First-principles data

r2SCAN+U run on O15 Sr1 V10 in Cmce, No. 64 finished: net magnetic moment μ = 0.00 μB/atom
r2SCAN+U run on Cr1 Cu1 F5 in C2/c, No. 15 finished: net magnetic moment μ = 0.00 μB/atom
r2SCAN run on AgSO4·H2O in P-1 finished: net magnetic moment μ = 0.00 μB/atom
r2SCAN run on tetragonal EuVO4 in I41/amd, No. 141 finished: net magnetic moment μ = 1.00 μB/atom
r2SCAN+U run on Ca2 Fe2 O5 in Pnma, No. 62 finished: net magnetic moment μ = 0.00 μB/atom
r2SCAN+U run on MgZnMnO4 in Imma finished: net magnetic moment μ = 0.00 μB/atom
r2SCAN run on As2 Cu1 Yb1 in P4/nmm, No. 129 finished: net magnetic moment μ = 0.00 μB/atom
r2SCAN+U run on Ba1 Cr1 O8 P2 in C2/m, No. 12 finished: net magnetic moment μ = 0.17 μB/atom